DFT results

indium fluoride (InF$_{3}$) (Pm$\bar{3}$m, #221)
functional: GGA-PBE
remark: without LO-TO splitting
highest phonon wavenumber at q = 0 (without LO–TO splitting): 516 1/cm

zinc selenide (ZnSe) (R3m, #160), +1.5% biaxial strain in the (0001) plane
functional: GGA-PBEsol
lattice constant a: 4.044 Å
lattice constant c: 58.12 Å
ρ: 5.240 g/cm³
mean distance to the closest neighbouring atom: 2.447 Å
minimum first-shell distance around Se: 2.444 Å
maximum distance from Se to its first-shell neighbors: 2.464 Å
measured: unstrained ZnSe (cubic, F-43m): density = 5.3 g/cm³

N$_{2}$ScTi (Pmmn, #59), -1% uniaxial strain along [010]
functional: GGA-PBE
maximum distance from Sc to its first-shell neighbors: 2.254 Å
mean lateral strain ε$_{lat}$: 0.192 %

NaSnP (P63mc), +1% biaxial strain in the (10-10) plane
functional: GGA-PBE
remark: doubtful
low-frequency dielectric constant: 16.5

CCrNTi (Cm, #8), +1.5% biaxial strain in the (001) plane, other dimensions held
functional: GGA-PBEsol
density of states within about 0.4 eV of the Fermi energy: 0.376 states/eV per atom
largest local spin magnetic moment μ$_{spin}$: 1.823 Bohr magnetons
strain energy: 8.271 meV atom⁻¹
average in-plane stress (tensile positive): 9.774 GPa

IrPdRu$_{2}$Si$_{2}$ (P$\bar{6}$m2, #187)
functional: GGA-PBE
ρ: 11.21 g/cm³
mean distance to the closest neighbouring atom: 2.508 Å
lattice constant a: 4.160 Å
lattice constant c: 5.507 Å
average distance from the Ir site to its 3 nearest neighbors: 2.402 Å

ordered Sn$_{0.25}$Ge$_{0.75}$Te (R$\bar{3}$m, #166)
functional: GGA-PBE
remark: doubtful
average electron effective mass: 0.06 mₑ

ClHLi$_{2}$O (Pnma, #62), -1.2% biaxial strain in the (001) plane
functional: PET-OMAD-S (machine-learned potential)
cell volume per atom: 14.3 Å3/atom

LuRu$_{2}$Si$_{2}$ (I4/mmm, #139)
functional: GGA-PBEsol
density of states within about 0.2 eV of the Fermi energy: 0.509 states/eV per atom
directionally averaged bare plasma frequency: 4.721 eV
free-carrier plasma energy in the ab plane: 4.307 eV
Drude plasma energy ħω_p along the c axis: 5.456 eV
product of resistivity and electron mean free path, averaged over directions: 12.54 10⁻¹⁶ Ω m²
in-plane ρλ product: 14.93 10⁻¹⁶ Ω m²

Hf$_{5}$N$_{6}$Ti (P4/mmm, #123), -2% uniaxial strain along [100]
functional: AM05
cell volume per atom: 11.0 Å3/atom

ordered Ge$_{0.25}$Si$_{0.75}$ (P2$_{1}$/m, #11), at 3 GPa
functional: PET-OMat-S (machine-learned potential)
cell volume per atom: 20.4 Å3/atom

BaSrZr2O6 (Fm-3m)
functional: GGA-PBE
average electron effective mass: 0.50 mₑ

nevskite (BiSe) (P-3m1), -3% biaxial strain in the (0001) plane
functional: r2SCAN+D3(BJ)
theoretical E$_{gap}$: 0.00 eV

Cu$_{3}$Sn (P6$_{3}$/mmc, #194), -3% biaxial strain in the (0001) plane, other dimensions held
functional: GGA-PBEsol
density of states within about 0.2 eV of the Fermi energy: 0.238 states/eV per atom

magnesium tin nitride (MgSnN$_{2}$) (P3m1, #156), +1.6% biaxial strain in the (11-20) plane
functional: MACE-MPA-0 (machine-learned potential)
strain energy: 4.474 meV atom⁻¹
average in-plane stress (tensile positive): 3.094 GPa

CdCu$_{2}$O$_{4}$Sn (C2/m, #12), -3.6% biaxial strain in the (100) plane
functional: SevenNet-0+D3(BJ) (machine-learned potential)
strain energy: 18.15 meV atom⁻¹
average in-plane stress (tensile positive): -5.943 GPa

orthorhombic TiNiSi (Pnma), -2% biaxial strain in the (001) plane
functional: CHGNet 0.3.0 (machine-learned potential)
strain energy: 4.295 meV atom⁻¹
average in-plane stress (tensile positive): -2.315 GPa

CoCu (R$\bar{3}$m, #166)
functional: r2SCAN meta-GGA
density of states within about 0.2 eV of the Fermi energy: 0.550 states/eV per atom
Fermi velocity averaged over the Fermi surface: 5.237 10⁵ m/s
spin polarisation in the vicinity of the Fermi level: -53.91 %
largest local spin magnetic moment μ$_{spin}$: 1.952 Bohr magnetons

Cu$_{3}$Ni (Pmm2, #25)
functional: RPBE
remark: doubtful: it includes the strain energy of another functional's geometry
ΔH$_{f}$: 0.08 eV per atom

Pt$_{6}$STe$_{5}$ (Cm, #8), +3.6% shear strain between [100] and [010]
functional: PET-OMat-S (machine-learned potential)
strain energy: 2.943 meV atom⁻¹
shearing stress (τ): 1.158 GPa

Au$_{3}$GaIn$_{3}$Sb (R3m, #160)
functional: GGA-PBE
ΔH$_{f}$: -0.11 eV per atom

theta-alumina, -0.8% uniaxial strain along [010]
functional: DFT-LDA
maximum distance from O to its first-shell neighbors: 1.973 Å
mean lateral strain ε$_{lat}$: 0.185 %

ZB gallium arsenide, +0.8% uniaxial strain along [110]
functional: GGA-PBE
strain energy: 0.476 meV atom⁻¹
uniaxial normal stress (compression negative): 0.797 GPa

WN (Fm-3m)
functional: PET-OMat-S (machine-learned potential)
energy difference ΔE with respect to the wurtzite phase: 381.4 meV atom⁻¹

B1 erbium antimonide, +2% biaxial strain in the (111) plane
functional: RPBE
remark: doubtful: the cells may be in different spin or electronic states, so their differences needn't come from the stated change
total magnetic moment per atom: 1.51 μ_B/atom

MoNi (P4/mmm, #123)
functional: GGA-PBE
ρ: 9.719 g/cm³
mean distance to the closest neighbouring atom: 2.635 Å
lattice constant a: 2.635 Å
lattice constant c: 3.805 Å
average distance from the Mo site to its 12 nearest neighbors: 2.654 Å

AlW$_{6}$ (Fmmm, #69)
functional: EAM (force field)
lowest zone-center optical phonon frequency (negative if imaginary): 39.95 1/cm

Ru2CoNiSi8 (P4mm)
functional: PET-OMat-S (machine-learned potential)
cell volume per atom: 14.1 Å3/atom

LaO$_{7}$ScSi$_{2}$ (C2, #5), at 8 GPa
functional: GGA-PBEsol
m$_{h}$* (harmonic average over directions): 1.380 mₑ

lithium tantalate (LiTaO$_{3}$) (C2/c, #15), -3% biaxial strain in the (100) plane, other dimensions held
functional: GGA-PBE
mean distance to the closest neighbouring atom: 1.948 Å
minimum first-shell distance around Li: 1.929 Å
maximum distance from Li to its first-shell neighbors: 2.123 Å

KSrMnO3 (#64)
functional: PBE+U
lattice constant a: 5.700 Å
unit-cell parameter b: 11.46 Å
lattice constant c: 12.37 Å

CdHg$_{2}$Se$_{2}$Te (Imm2, #44), on the lattice of CdPb2Se2Te
functional: GGA-PBEsol
mean distance to the closest neighbouring atom: 2.893 Å
average distance from the Hg site to its 6 nearest neighbors: 3.058 Å